Crystal	Symmetry	Method	Remark	Result
Mg3HgSTe3	Pmm2	PET-OMat-S (machine-learned potential)	-	Hill-averaged shear modulus GH 12.72 GPa; Young's modulus (Voigt–Reuss–Hill average) 34.15 GPa
hexagonal tungsten phosphide	P-6m2, hexagonal	PET-OMAD-S (machine-learned potential)	-	Hill-averaged shear modulus GH 124.2 GPa; Young's modulus (Voigt–Reuss–Hill average) 318.7 GPa; C11 330.9 GPa; C12 138.3 GPa; C13 219.4 GPa; C33 481.8 GPa
monoclinic IrPdNi6Si8	Pm, monoclinic	MACE-MPA-0 (machine-learned potential)	-	Hill-averaged shear modulus GH 68.91 GPa; Young's modulus (Voigt–Reuss–Hill average) 181.1 GPa; isotropic Poisson ratio (VRH) 0.314; longitudinal wave speed cL in a polycrystal 5.973 km s⁻¹; isotropic aggregate VS 3.110 km s⁻¹; elastic Debye temperature θD 443.5 K
orthorhombic CdHgTe2	Pmn21, orthorhombic	PET-MAD-S 1.6 (machine-learned potential)	-	Hill-averaged shear modulus GH 13.46 GPa; Young's modulus (Voigt–Reuss–Hill average) 36.19 GPa; isotropic Poisson ratio (VRH) 0.344; longitudinal wave speed cL in a polycrystal 2.918 km s⁻¹; isotropic aggregate VS 1.421 km s⁻¹; elastic Debye temperature θD 144.8 K
CsLiCrO4	F-43m	DFT (PBE)	-	Hill-averaged shear modulus GH 12.24 GPa; Young's modulus (Voigt–Reuss–Hill average) 32.75 GPa; C11 42.42 GPa; C12 29.38 GPa; C44 18.63 GPa
trigonal MgCdZnO3	P3m1, trigonal	MACE-MPA-0 (machine-learned potential)	-	Hill-averaged shear modulus GH 27.38 GPa; Young's modulus (Voigt–Reuss–Hill average) 75.53 GPa; C11 142.6 GPa; C12 79.53 GPa; C13 82.19 GPa; C33 168.5 GPa
Ti3W3C2N4	P3m1	MACE-MPA-0 (machine-learned potential)	-	Hill-averaged shear modulus GH 80.71 GPa; Young's modulus (Voigt–Reuss–Hill average) 220.7 GPa; C11 400.2 GPa; C12 260.6 GPa; C13 208.8 GPa; C33 350.2 GPa
rhombohedral K4ZnBiAs	R3m, rhombohedral	DFT (PBE)	-	Hill-averaged shear modulus GH 5.74 GPa; Young's modulus (Voigt–Reuss–Hill average) 14.97 GPa; C11 23.02 GPa; C12 7.61 GPa; C13 5.35 GPa
trigonal YScGaN3	P3m1, trigonal	PET-MAD-S 1.6 (machine-learned potential)	-	Hill-averaged shear modulus GH 83.84 GPa; Young's modulus (Voigt–Reuss–Hill average) 218.9 GPa; C11 346.9 GPa; C12 135.1 GPa; C13 86.85 GPa; C33 375.8 GPa
tetragonal BAlAs2	P-4m2, tetragonal	DFT (PBE)	-	Hill-averaged shear modulus GH 61.24 GPa; Young's modulus (Voigt–Reuss–Hill average) 149.4 GPa; C11 175.8 GPa; C12 24.08 GPa; C13 56.31 GPa
trigonal YScAl2O6	P-3m1, trigonal	SevenNet-0+D3(BJ) (machine-learned potential)	-	Hill-averaged shear modulus GH 86.68 GPa; Young's modulus (Voigt–Reuss–Hill average) 225.1 GPa; C11 264.4 GPa; C12 135.4 GPa; C13 144.6 GPa; C33 301.1 GPa
hexagonal NaLiS	P63/mmc, hexagonal	PET-OMAD-S+D3(BJ) (machine-learned potential)	-	Hill-averaged shear modulus GH 28.23 GPa; Young's modulus (Voigt–Reuss–Hill average) 68.32 GPa; C11 102.8 GPa; C12 28.65 GPa; C13 27.29 GPa; C33 34.60 GPa
SnSi7C8	Pm	PET-OMAD-S (machine-learned potential)	-	Hill-averaged shear modulus GH 151.2 GPa; Young's modulus (Voigt–Reuss–Hill average) 362.7 GPa; isotropic Poisson ratio (VRH) 0.199; Vickers hardness (empirical model) 22.84 GPa; longitudinal wave speed cL in a polycrystal 10.18 km s⁻¹; isotropic aggregate VS 6.239 km s⁻¹
trigonal HgCd2STe2	P3m1, trigonal	r2SCAN meta-GGA	-	Hill-averaged shear modulus GH 14.37 GPa; Young's modulus (Voigt–Reuss–Hill average) 38.94 GPa; C11 67.99 GPa; C12 34.69 GPa; C13 31.00 GPa; C33 74.58 GPa
tetragonal NaEuTl2	P4/mmm, tetragonal	SevenNet-l3i5 (machine-learned potential)	-	Hill-averaged shear modulus GH 8.73 GPa; Young's modulus (Voigt–Reuss–Hill average) 23.28 GPa; C11 32.03 GPa; C12 19.84 GPa; C13 17.87 GPa; C33 34.10 GPa
tetragonal RuCo2NiSi8	P4/mmm, tetragonal	SevenNet-l3i5 (machine-learned potential)	-	Hill-averaged shear modulus GH 25.51 GPa; Young's modulus (Voigt–Reuss–Hill average) 72.91 GPa; C11 196.2 GPa; C12 151.0 GPa; C13 167.9 GPa; C33 181.0 GPa
hexagonal HfNbN2	P-6m2, hexagonal	PET-OMat-S (machine-learned potential)	-	Hill-averaged shear modulus GH 149.8 GPa; Young's modulus (Voigt–Reuss–Hill average) 383.0 GPa; C11 515.7 GPa; C12 180.8 GPa; C13 167.7 GPa; C33 529.8 GPa
cubic Ba2OsInO6	Fm-3m, cubic	r2SCAN meta-GGA	not the ground state	Hill-averaged shear modulus GH 86.57 GPa; Young's modulus (Voigt–Reuss–Hill average) 220.3 GPa; C11 285.9 GPa; C12 98.78 GPa; C44 82.21 GPa; largest local spin magnetic moment μ_spin 1.375 μB
LiAlPI	R3m	PET-OMAD-S (machine-learned potential)	-	Hill-averaged shear modulus GH 8.60 GPa; Young's modulus (Voigt–Reuss–Hill average) 22.61 GPa; C11 39.42 GPa; C12 26.53 GPa; C13 4.58 GPa; C33 37.18 GPa
trigonal Hg2SSe	P3m1, trigonal	PET-OMAD-S (machine-learned potential)	-	Hill-averaged shear modulus GH 13.74 GPa; Young's modulus (Voigt–Reuss–Hill average) 37.98 GPa; C11 71.96 GPa; C12 47.32 GPa; C13 39.33 GPa; C33 85.44 GPa
trigonal In3P2As	P3m1, trigonal	GFN1-xTB (tight binding)	-	Hill-averaged shear modulus GH 20.98 GPa; Young's modulus (Voigt–Reuss–Hill average) 56.60 GPa; C11 94.74 GPa; C12 48.38 GPa; C13 43.25 GPa; C33 101.5 GPa
trigonal Zr2SiN3	P-3m1, trigonal	DFT (PBEsol)	-	Hill-averaged shear modulus GH 126.9 GPa; Young's modulus (Voigt–Reuss–Hill average) 324.2 GPa; C11 369.4 GPa; C12 152.9 GPa; C13 180.9 GPa; C33 434.0 GPa
KH	Fm-3m	MACE-MPA-0 (machine-learned potential)	-	Hill-averaged shear modulus GH 11.78 GPa; Young's modulus (Voigt–Reuss–Hill average) 29.75 GPa; C11 38.76 GPa; C12 12.03 GPa; C44 10.82 GPa
orthorhombic CdCuO2	Pmc21, orthorhombic	PET-OMat-S (machine-learned potential)	doubtful: it relaxed to a cell whose proportions differ from the given one's by over 8%	Hill-averaged shear modulus GH 16.50 GPa; Young's modulus (Voigt–Reuss–Hill average) 46.21 GPa